crystal	space group	functional	remark	formation energy [eV/atom]
Mo7Co	Cmmm	PBE	doubtful: it includes the strain energy of another functional's geometry	0.10